{"compound": "SiO2 on Si(001) (model 3)", "system": "Si atom (bonded to 3 O at 1.61 to 1.64 Å and 1 Si at 2.40 Å; 1.2 Å from the defect's centre; 3.3 Å into the amorphous SiO2 from the interface) at an O vacancy (charge 0; 2.7 Å into the amorphous SiO2 from the interface) in a stack", "method": "r²SCAN ΔSCF on HSE06 geometries", "remark": "atoms' shifts narrowly missed their lab check; one small model of the interface; the frozen core made Si's shifts 12% too large in test molecules; includes this model's interface dipole", "ΔBE(Si 2p) vs. the interior mean of defect-free Si [eV]": 3.16}